| Crystal | System | Method | Remark | Result |
|---|---|---|---|---|
| wurtzite GaN | defect pair of a Li interstitial defect and Fe substituting for Ga, charge 0, Cs symmetry, local vibrational mode: the 2nd highest of 6, mostly of atoms other than the defect's Li | DFT (r2SCAN) | may lie within the host's longitudinal optical band | fraction of the mode's kinetic energy on an N atom 1.88 Å from the defect's Li (larger fraction of 2 such atoms) 0.30; kinetic energy distribution (KED) fraction for the more weakly contributing of 2 N atoms located 1.88 Å from the defect Li 0.30; mode kinetic energy fraction on the defect Li 0.07 |
| zinc-blende InP | defect pair of P on the In site and Mg substituting for In, charge -1, C1 symmetry, local vibrational mode: the 6th highest of 14 found about its light atoms, mostly of atoms other than the defect's P and Mg, in a phonon gap | DFT (r2SCAN) | further local modes may be missing | kinetic energy fraction of the mode localized on a P neighbor at 2.56 Å from the defect Mg 0.03 |